crystal  space group  case  functional  remark  energy relative to the I-4m2 order [meV/atom]
SrCuMnGe2  No. 22  F222 configuration  r2SCAN meta-GGA  not the ground state; doubtful  19.54
CaFeNiSi2  C2  -  OFR2  doubtful: it includes the strain energy of another functional's geometry  3.768
MgLaIrGe2  No. 22  F222 configuration  optPBE-vdW  doubtful: it includes the strain energy of another functional's geometry  30.96